Calculated properties

At the r2SCAN+rVV10 level, the band of the rock of CH3 bonded to C (mixed with the C-C stretch of CH2 bonded to C and Si; wag of CH2 bonded to C and Si; one mode per cell) at the reacting site after the step O-H* + Si(nPr)Cl3 → O-Si(nPr)Cl2* + HCl on α-cristobalite SiO2(101) with 4.9 single silanols per nm² (1.6 nm² cell) (remark: such values missed their lab check in r2SCAN+rVV10; the product may have lower forms) shows a harmonic wavenumber of 1077 1/cm.